First-principles data

Formula & Symmetry & Theory & Volume [Å³ per atom] \\
\hline
CaB$_2$HfO$_6$ & R$\bar{3}$c, rhombohedral & MACE-MPA-0 (machine-learned potential) & 11.7 \\
Au$_2$Tl$_2$I$_3$Br$_5$ & P1, triclinic & r2SCAN+rVV10 & 34.7 \\